Calculated properties

Within DFT (r2SCAN), parkerite-type Bi2Pd3Se2 is found to have an electronic density of states near the Fermi level (within about 0.4 eV) of 0.306 states/eV per atom. Within optPBE-vdW, Fe3MoB4 [Pm] is found to have an electronic density of states near the Fermi level (within about 0.4 eV) of 0.707 states/eV per atom, a spin polarization near the Fermi level of -41.30 % and a highest spin moment of any atom of 1.867 μB. Within HSEsol, Mo3ZrHf2N6 [P-62m] is found to have an electronic density of states near the Fermi level (within about 0.4 eV) of 0.172 states/eV per atom. Within v2-sregTM, TaNb2Ni2Al7 [Cm] (+2% biaxial strain in the (100) plane) is found to have an electronic density of states near the Fermi level (within about 0.4 eV) of 0.631 states/eV per atom. Within HSEsol, Mo5Ge3 [I4/mcm] ([110] axis strained uniaxially by -0.75%) is found to have an electronic density of states near the Fermi level (within about 0.4 eV) of 0.498 states/eV per atom. Within DFT-PBEsol, NiCoSrP2 [F222] (I-4m2 ordered phase) is found to have an electronic density of states near the Fermi level (within about 0.4 eV) of 0.822 states/eV per atom and a highest spin moment of any atom of 0.000 μB. Fe2TiSr3O9 [P4/mmm] ([110] axis strained uniaxially by -1.6%) was studied in DFT-PBEsol, where its electronic density of states near the Fermi level (within about 0.4 eV) equals 0.200 states/eV per atom, its spin polarization near the Fermi level equals -31.36 %, its highest spin moment of any atom equals 2.663 μB, its energy relative to the unstrained structure equals 2.627 meV atom⁻¹ and its longitudinal stress in uniaxial tension (+) or compression (−) equals -4.507 GPa. In5SbTe9 [P31m] was studied in r2SCAN+D3(BJ), where its electronic density of states near the Fermi level (within about 0.4 eV) equals 0.225 states/eV per atom. Au2Lu [P6/mmm] was studied in AM05+SOC, where its electronic density of states near the Fermi level (within about 0.4 eV) equals 0.560 states/eV per atom. NbCr2TiO8 [C222] (P = 4.5 GPa) was studied in vdW-DF-cx, where its electronic density of states near the Fermi level (within about 0.4 eV) equals 0.284 states/eV per atom, its spin polarization near the Fermi level equals 98.29 % and its highest spin moment of any atom equals 2.321 μB. Sn3Ge2Si [P3m1] was studied in rMS-RPBEl, where its electronic density of states near the Fermi level (within about 0.4 eV) equals 0.133 states/eV per atom. Within DFT-PBEsol, Pt7Mn [I4/mmm] ([001] axis strained uniaxially by +1.5%) is found to have an electronic density of states near the Fermi level (within about 0.4 eV) of 1.138 states/eV per atom and a highest spin moment of any atom of 3.833 μB.